Computed values

hybrid DFT (HSE06) run on zinc-blende AlAs (F-43m), interstitial Ru finished: shortest Ru–Al bond length, q = +2 = 2.57 Å, shortest Ru–Al bond length, q = +1 = 2.53 Å, shortest Ru–Al bond length, q = 0 = 2.51 Å
DD-r²SCAN run on quartz (SiO₂) (P3₂21), Feᵢ, spin-polarized, total moment 4 μB at charge state 0 and 3 μB at charge state -1 (remark: the carrier changes its orbital on the way; one vibration describes it poorly; from an extrapolated curve; such barriers missed their lab check, and real ones can be far lower) finished: height of the crossing point above the initial-state minimum in the configuration coordinate diagram, electron capture at q = 0 = 0.01 eV